DFT results

compound, symmetry, system, functional, result
PbSiGe6, Amm2, +0.8% uniaxial strain along [010], PET-OMat-S (machine-learned potential), mean atomic volume 25.8 A^3/atom
ordered Cd₀.₅Zn₀.₅SnO₂, P4mm, -, PBE0@PBE, "calculated direct gap E_g,dir 2.436 eV"